Relaxed structures from a DFT study of Pt(MeCp)Me3 adsorbed on bare Rh(111)

They can include metastable forms and reference structures, such as a clean host or a free molecule. Learned potentials proposed many of the starting structures, and made any amorphous part.

A slab (C9H16PtRh64), relaxed in r2SCAN+rVV10 with the first 32 atoms held:
90
Lattice="10.7142 0 0 -5.3571 9.2788 0 0 0 27" pbc="T T F"
Rh 0 1.546 5
Rh 2.679 1.546 5
Rh 5.357 1.546 5
Rh 8.036 1.546 5
Rh -1.339 3.866 5
Rh 1.339 3.866 5
Rh 4.018 3.866 5
Rh 6.696 3.866 5
Rh -2.679 6.186 5
Rh 0 6.186 5
Rh 2.679 6.186 5
Rh 5.357 6.186 5
Rh -4.018 8.506 5
Rh -1.339 8.506 5
Rh 1.339 8.506 5
Rh 4.018 8.506 5
Rh 1.339 0.773 7.187
Rh 4.018 0.773 7.187
Rh 6.696 0.773 7.187
Rh 9.375 0.773 7.187
Rh 0 3.093 7.187
Rh 2.679 3.093 7.187
Rh 5.357 3.093 7.187
Rh 8.036 3.093 7.187
Rh -1.339 5.413 7.187
Rh 1.339 5.413 7.187
Rh 4.018 5.413 7.187
Rh 6.696 5.413 7.187
Rh -2.679 7.732 7.187
Rh 0 7.732 7.187
Rh 2.679 7.732 7.187
Rh 5.357 7.732 7.187
Rh 1.338 2.321 9.333
Rh 4.008 2.317 9.335
Rh 6.69 2.32 9.324
Rh 9.372 2.319 9.331
Rh -2.679 4.642 9.32
Rh -0.002 4.652 9.335
Rh 2.664 4.658 9.34
Rh 5.349 4.651 9.331
Rh -1.336 6.951 9.346
Rh 3.998 6.96 9.338
Rh 0.008 9.278 9.338
Rh 2.672 9.275 9.338
Rh -4.019 6.961 9.36
Rh 1.329 6.968 9.361
Rh -2.683 9.252 9.377
Rh 5.351 9.261 9.361
Rh -0.019 1.581 11.48
Rh 2.673 1.571 11.495
Rh 5.342 1.59 11.478
Rh 8.021 1.58 11.476
Rh 1.33 3.841 11.472
Rh -1.367 3.871 11.483
Rh 4.009 3.871 11.486
Rh 6.687 3.879 11.481
Rh -2.694 6.165 11.533
Rh 5.33 6.158 11.477
Rh -1.32 8.513 11.471
Rh 3.991 8.528 11.477
Rh -0.022 6.155 11.597
Rh 2.642 6.164 11.593
Rh -4.007 8.524 11.631
Rh 1.307 8.563 11.646
H 5.467 8.632 13.036
C 1.888 6.523 13.551
C 2.057 7.977 13.603
C 0.422 6.253 13.664
C 0.778 8.599 13.742
Pt -2.371 7.942 13.75
C -4.493 8.225 13.85
H 2.998 8.449 13.875
H 0.626 4.135 14.03
H 6.026 0.339 14.1
H 2.582 5.872 14.089
H 5.765 7.278 14.147
C -0.236 7.553 14.101
H -1.025 4.74 14.232
C 0.029 4.986 14.379
H 3.667 1.019 14.549
H -4.661 8.991 14.611
H -3.098 5.795 15.03
C 3.26 0.185 15.127
H -0.289 7.534 15.201
C -2.724 6.742 15.425
H 0.203 5.094 15.46
H 2.309 0.47 15.574
H -1.399 9.164 15.909
H -1.81 6.582 15.993
H -3.475 7.208 16.062

A slab (C9H16PtRh64), relaxed in rev-vdW-DF2 with the first 32 atoms held:
90
Lattice="10.7806 0 0 -5.3903 9.3363 0 0 0 27.1674" pbc="T T F"
Rh 0 1.556 5.031
Rh 2.696 1.556 5.031
Rh 5.39 1.556 5.031
Rh 8.086 1.556 5.031
Rh -1.347 3.89 5.031
Rh 1.347 3.89 5.031
Rh 4.043 3.89 5.031
Rh 6.737 3.89 5.031
Rh -2.696 6.224 5.031
Rh 0 6.224 5.031
Rh 2.696 6.224 5.031
Rh 5.39 6.224 5.031
Rh -4.043 8.559 5.031
Rh -1.347 8.559 5.031
Rh 1.347 8.559 5.031
Rh 4.043 8.559 5.031
Rh 1.347 0.778 7.232
Rh 4.043 0.778 7.232
Rh 6.737 0.778 7.232
Rh 9.433 0.778 7.232
Rh 0 3.112 7.232
Rh 2.696 3.112 7.232
Rh 5.39 3.112 7.232
Rh 8.086 3.112 7.232
Rh -1.347 5.447 7.232
Rh 1.347 5.447 7.232
Rh 4.043 5.447 7.232
Rh 6.738 5.447 7.232
Rh -2.696 7.78 7.232
Rh 0 7.78 7.232
Rh 2.696 7.78 7.232
Rh 5.39 7.78 7.232
Rh 5.397 0 9.398
Rh 1.346 2.335 9.392
Rh 4.032 2.333 9.395
Rh 6.731 2.336 9.385
Rh 9.429 2.334 9.39
Rh -2.698 4.672 9.382
Rh -0.003 4.681 9.397
Rh 2.681 4.687 9.401
Rh 5.382 4.679 9.39
Rh -4.046 7.005 9.421
Rh -1.344 6.995 9.407
Rh 1.336 7.013 9.422
Rh 4.022 7.003 9.399
Rh -2.702 9.312 9.435
Rh 2.686 9.333 9.399
Rh 5.385 9.32 9.419
Rh 5.376 1.598 11.549
Rh 8.071 1.588 11.548
Rh 1.339 3.864 11.543
Rh 5.363 6.197 11.548
Rh -1.328 8.564 11.542
Rh 4.018 8.578 11.546
Rh -0.018 1.589 11.552
Rh 2.691 1.58 11.566
Rh -1.374 3.893 11.553
Rh 4.034 3.894 11.558
Rh 6.729 3.903 11.554
Rh -2.709 6.204 11.605
Rh -0.02 6.192 11.667
Rh 2.658 6.204 11.66
Rh -4.029 8.574 11.705
Rh 1.317 8.613 11.716
H 5.504 8.689 13.117
C 1.897 6.569 13.631
C 2.062 8.028 13.685
C 0.429 6.293 13.751
Pt -2.382 7.993 13.832
C 0.776 8.647 13.826
C -4.509 8.294 13.938
H 3.006 8.506 13.966
H 0.658 4.169 14.127
H 6.053 0.335 14.188
H 2.599 5.916 14.172
C -0.233 7.594 14.188
H -1.011 4.759 14.331
H 5.811 7.348 14.256
C 0.048 5.022 14.475
H 3.704 1.01 14.676
H -4.668 9.083 14.689
H -3.091 5.81 15.092
C 3.286 0.166 15.245
H -0.293 7.575 15.296
C -2.741 6.767 15.504
H 0.225 5.139 15.563
H 2.326 0.452 15.693
H -1.41 9.182 16.033
H -1.825 6.621 16.089
H -3.516 7.216 16.138

A slab (C9H16PtRh64), relaxed in vdW-DF2 with the first 32 atoms held:
90
Lattice="11.1738 0 0 -5.5869 9.6768 0 0 0 28.1583" pbc="T T F"
Rh 0 1.612 5.215
Rh 2.794 1.612 5.215
Rh 5.587 1.612 5.215
Rh 8.381 1.612 5.215
Rh -1.396 4.032 5.215
Rh 1.396 4.032 5.215
Rh 4.19 4.032 5.215
Rh 6.983 4.032 5.215
Rh -2.794 6.451 5.215
Rh 0 6.451 5.215
Rh 2.794 6.451 5.215
Rh 5.587 6.451 5.215
Rh -4.19 8.871 5.215
Rh -1.396 8.871 5.215
Rh 1.396 8.871 5.215
Rh 4.19 8.871 5.215
Rh 1.396 0.806 7.495
Rh 4.19 0.806 7.495
Rh 6.983 0.806 7.495
Rh 9.777 0.806 7.495
Rh 0 3.226 7.495
Rh 2.794 3.226 7.495
Rh 5.587 3.226 7.495
Rh 8.381 3.226 7.495
Rh -1.396 5.645 7.495
Rh 1.396 5.645 7.495
Rh 4.19 5.645 7.495
Rh 6.983 5.645 7.495
Rh -2.794 8.064 7.495
Rh 0 8.064 7.495
Rh 2.794 8.064 7.495
Rh 5.587 8.064 7.495
Rh 1.39 2.433 9.723
Rh 4.186 2.423 9.735
Rh 6.978 2.419 9.729
Rh 9.77 2.426 9.731
Rh -2.798 4.844 9.721
Rh 2.784 4.864 9.742
Rh 5.581 4.851 9.733
Rh 4.168 7.262 9.743
Rh -2.777 9.667 9.717
Rh 5.573 9.666 9.734
Rh -0.002 4.873 9.766
Rh -1.384 7.25 9.765
Rh 1.393 7.26 9.763
Rh 6.978 7.259 9.755
Rh 0.014 9.658 9.758
Rh 2.774 9.664 9.762
Rh 1.393 3.993 11.945
Rh -1.447 8.904 11.948
Rh -0.008 1.623 11.976
Rh 2.779 1.617 11.972
Rh 5.574 1.644 11.975
Rh 8.374 1.643 11.978
Rh -1.427 4.036 11.97
Rh 4.187 4.029 11.981
Rh 6.97 4.029 11.974
Rh -2.799 6.441 12.009
Rh 5.56 6.429 12.021
Rh -4.206 8.915 12.009
Rh 4.219 8.903 11.96
Rh 2.796 6.435 12.09
Rh -0.02 6.444 12.239
Rh 1.383 8.901 12.161
C 2.284 6.77 14.21
Pt -4.216 7.327 14.296
C 2.144 8.238 14.259
C 0.755 8.569 14.318
C 0.92 6.214 14.376
C -0.005 7.307 14.369
H 2.947 8.903 14.54
H 1.344 4.103 14.67
H 3.117 6.282 14.703
H 0.354 9.51 14.669
H -1.01 7.255 14.755
H -0.339 4.546 14.985
H -2.398 5.492 14.954
H -2.468 9.197 15.034
C 0.692 4.887 15.068
H 1.466 0.028 15.485
C -3.273 5.839 15.498
C -3.402 8.886 15.5
H 7.186 5.025 15.613
H 4.78 8.03 15.629
H 4.977 6.245 15.709
C 5.472 7.209 15.814
H 0.93 5.001 16.134
H -2.998 6.253 16.469
H -3.235 8.533 16.518
H 5.916 7.301 16.804
